Computed values

* TiO2(001) (anatase, hydroxylated, terminal OH at 4.7 nm⁻²), O atom (in C2H8NOTi; bonded to H and Ti) of the adsorbed product of the step (O)2Ti(NMe2)2* + H2O → (O)2Ti(NMe2)(OH)* + HNMe2 (earlier: Ti(NMe2)4 binds at O-H and loses NMe2 as HNMe2, then the grafted group loses NMe2 as HNMe2 to another O-H), coverage 0.78 per nm²: PBEsol ΔSCF on r2SCAN+rVV10 geometries (remark: its lab check passed, but had no case like this; the real surface's full reconstruction is left out; one NMe2 had taken a further hydrogen beforehand, which the equation doesn't show; the product may have lower forms) core-level O 1s binding energy (from the vacuum level of the adsorbate-free surface, calibrated to one measured line) 537.54 eV, core-level O 1s binding-energy shift (relative to the substrate's own line) 1.85 eV
* amorphous Ga-Zn-O with Ga:Zn = 1:5, Zn atom (bonded to 4 O and 1 H; to 4 O without the defect; 1.88 Å from the defect) at an O vacancy with one H 2.8 Å away (charge -1; as H on metal; the missing O was bonded to 1 Ga and 2 Zn; the metals nearest to the vacant site are Zn at 1.5 Å, Ga at 1.6 Å, Zn at 1.9 Å, Zn at 3.2 Å and Zn at 3.5 Å): r2SCAN (remark: such values missed their lab check; a learned potential made the glass; metals trap two of the electrons, and in HSE06 such forms are almost never as stable as charge +1) quadrupole coupling C_Q of ⁶⁷Zn -9.9 MHz, field-gradient asymmetry η 0.47
* near-interface Fe_In in an a-HfO2/a-In3GaZn2O8 stack, 0.7 Å into the amorphous In3GaZn2O8 from interface 2, at a site bonded to 6 O: HSE06 (remark: one site in one model; the glass itself may hold the carrier; includes a wider rearrangement of the stack; not converged with the cell's size; includes rebonding) vertical level above valence band of amorphous In3GaZn2O8 (charge +2 to +1) 1.38 eV, relaxation energy after the vertical transition (charge +2 to +1) 1.21 eV, mass-weighted displacement ΔQ between the charge states (+2/+1) 4.8 amu^½ Å
* 4H-silicon carbide, niobium at the silicon position, 4H polytype, charge 0, spin 1/2, on the quasi-cubic site of Si, about C1 symmetry, nucleus: Si with 4 C at 1.86 to 1.90 Å, 3.22 Å from the atom with the most spin: DD-PBE0 on HSE06 geometries (remark: not fully relaxed; the isotropic part lacks core polarization) isotropic ²⁹Si hyperfine coupling a -37.2 MHz, axial ²⁹Si hyperfine coupling b (A∥ = a + 2b) -1.59 MHz
* monoclinic HfO2(010) with platinum(111) top and bottom electrodes, H on O's site (1.7 Å into the monoclinic HfO2(010) from the electrode's outer plane; nearest its centre are H at 0.0 Å, Pt at 1.6 Å and Hf at 2.3 Å) in a stack: PBEsol on r2SCAN geometries (remark: atoms' shifts narrowly missed their lab check; one small model of the interface) initial-state Pt 4f binding-energy shift caused by the defect (one atom 1.6 Å from the defect's centre) 0.10 eV, initial-state Hf 4f binding-energy shift caused by the defect (one atom 2.3 Å from the defect's centre) 0.28 eV, initial-state O 1s binding-energy shift caused by the defect (one atom 2.7 Å from the defect's centre, the lower in value of 2 sorts there) 0.16 eV, initial-state O 1s binding-energy shift caused by the defect (one atom 2.7 Å from the defect's centre, the higher in value of 2 sorts there) 0.36 eV, initial-state Pt 4f binding-energy shift caused by the defect (one atom 2.9 Å from the defect's centre) 0.10 eV, initial-state Pt 4f binding-energy shift caused by the defect (one atom 3.0 Å from the defect's centre) 0.03 eV
* bixbyite indium oxide [Ia-3], defect pair of hydrogen in an interstitial position and interstitial oxygen, net spin 1 μB at charge 0 and 0 μB at charge -1: DD-r2SCAN (remark: one charge is never the lowest (negative U)) mass-weighted displacement ΔQ between the charge states (0/-1) 4.19 amu^½ Å, largest displacement of an atom between the charge states (0/-1) 0.20 Å
* amorphous In-Zn-O with In:Zn = 1:2, Zn atom (bonded to 4 O; 3.82 Å from the defect) at an O vacancy (charge +2; the missing O was bonded to 2 In and 1 Zn; nearest metals In at 2.1 Å, Zn at 2.2 Å, In at 2.3 Å, Zn at 2.6 Å and Zn at 3.2 Å): r2SCAN (remark: not checked against measurements; a learned potential made the glass; without the cell's charged background, about 0.2 eV higher per unit of positive charge; with the core hole its sign may differ) initial-state Zn 1s binding-energy shift (relative to its element's mean in the defect-free film) 0.12 eV, initial-state Zn 1s binding-energy shift (relative to the same atom without the defect) 0.08 eV
* m-zirconia, nickel at the zirconium position, charge 0, spin 1, about C1 symmetry, nucleus: Ni with 6 O at 1.86 to 2.18 Å, part of the defect and with the most spin: DD-PBE0 on HSE06 geometries (remark: transition-metal guests' couplings missed their lab check; a lower, rearranged state exists; the orbital term is left out, and may be large) axial ⁶¹Ni hyperfine coupling b (A∥ = a + 2b) -34.6 MHz
* TiN(001)/a-HfO2/TiN(001) stack, O atom (bonded to 3 Hf at 2.04 to 2.28 Å; 3.4 Å from the defect's centre; 5.2 Å into the amorphous HfO2 from the electrode's outer plane) at N on O's site (2.4 Å into the amorphous HfO2 from the electrode's outer plane) in a stack: PBEsol ΔSCF on r2SCAN geometries (remark: atoms' shifts narrowly missed their lab check; one small model of the interface; the stack has a lower, rebuilt form; includes a wider rearrangement of the stack) core-level O 1s binding-energy shift (relative to the same atom without the defect) 0.50 eV, initial-state part of the O 1s shift (relative to the same atom without the defect) 0.48 eV, final-state (screening) part of the O 1s shift (relative to the same atom without the defect) 0.02 eV
* cuprous oxide (Cu2O) [Pn-3m], defect pair of zinc at the copper position and hydrogen in an interstitial position, in its lowest form at each charge: HSE06 (remark: the supercell may bias an open shell's anisotropy; not checked against measurements) transition level above the valence band top at a hydrostatic volume change of -1.5% (+1/0) 0.571 eV, transition level above the valence band top at a hydrostatic volume change of +1.5% (+1/0) 0.570 eV, transition level above the valence band top at -2% biaxial strain in the (001) plane in the most favourable orientation (+1/0) 0.499 eV, transition level above the valence band top at +2% biaxial strain in the (001) plane in the most favourable orientation (+1/0) 0.468 eV, transition level above the valence band top at -1% strain under uniaxial stress along [110] in the most favourable orientation (+1/0) 0.553 eV, transition level above the valence band top at +1% strain under uniaxial stress along [110] in the most favourable orientation (+1/0) 0.556 eV
* non-crystalline In–Ga–Zn oxide with [In]:[Ga]:[Zn] = 1:2:1, Ga atom (bonded to 4 O; to 5 O without the defect; 2.38 Å from the defect) at an O vacancy (charge 0; the missing O was bonded to 2 Ga and 2 Zn; nearest metals Ga at 1.3 Å, Zn at 1.8 Å, Zn at 2.0 Å, Ga at 2.4 Å and Ga at 3.2 Å): r2SCAN (remark: such values missed their lab check; a learned potential made the glass; includes a lasting rearrangement of the glass) quadrupole coupling C_Q of ⁷¹Ga 27.0 MHz, field-gradient asymmetry η 0.16
* gaseous [CuI]2, name: copper monoiodide dimer: G0W0@ωB97X-D3(BJ)//ωB97X-D3(BJ) (remark: not checked against measurements) binding energy of occupied level 1 (counted from the highest, with levels of like energy grouped) 8.8 eV, binding energy of occupied level 2 (counted from the highest, with levels of like energy grouped) 8.9 eV, binding energy of occupied level 3 (counted from the highest, with levels of like energy grouped) 9.0 eV, binding energy of occupied level 4 (counted from the highest, with levels of like energy grouped) 9.7 eV, binding energy of occupied level 5 (counted from the highest, with levels of like energy grouped) 10.1 eV, binding energy of occupied level 6 (counted from the highest, with levels of like energy grouped) 10.2 eV
* hexagonal gallium nitride, defect pair of aluminum at the gallium position and magnesium at the gallium position, charge 0, spin 1/2, about C1 symmetry: DD-PBE0 on HSE06 geometries (remark: may not be the lowest state of this charge; not fully relaxed; the cell is far too small for this state) net spin on all the Al atoms 0.00 electrons, net spin on all the Ga atoms -0.06 electrons, net spin on all the Mg atoms 0.00 electrons, net spin on all the N atoms 1.06 electrons
* reaction MoCp2Cl2* → MoCpCl2* + (Cp)* on Mo(110) precovered with 14.3 Al per nm², 1.75 nm² cell: harmonic transition-state theory on optB88-vdW//rev-vdW-DF2 (remark: the same calculation in rev-vdW-DF2 missed its lab check on clean surfaces' barriers; only an estimate, as no saddle converged; may be too fast, as any rise to the separated fragments isn't counted) log10 of the forward rate constant in s⁻¹ (200 °C) 2.9, log10 of the forward rate constant in s⁻¹ (300 °C) 4.6, log10 of the forward rate constant in s⁻¹ (400 °C) 5.8, log10 of the reaction probability per collision from the gas (300 °C) 0.0
* a shorted capacitor of polar (Pca21) ZrO2 (001) between Mo(110) electrodes, 8 cation planes thick, bcc Mo strained to fit the film, abrupt single-domain model, polarization counted from cubic fluorite, with 1/2 H added for each outermost cation at its top interface, polarized away from the top interface: RPBE on r2SCAN+rVV10 geometries (remark: not checked against measurements) out-of-plane electric field in the film (negative if it opposes the polarization) -0.7 MV/cm
* cubic Y2O3 [Ia-3], interstitial H next to interstitial H, charge -1, spin 1/2, about C3 symmetry, nucleus: Y with 6 O at 2.25 to 2.34 Å, 4.44 Å from the atom with the most spin, mean of 3 alike: HSE06 (remark: this charge is never the stable one) net spin on the atom (in its Voronoi cell) 0.001 electrons, net p spin on the atom (in its PAW sphere) 0.001 electrons, net d spin on the atom (in its PAW sphere) 0.001 electrons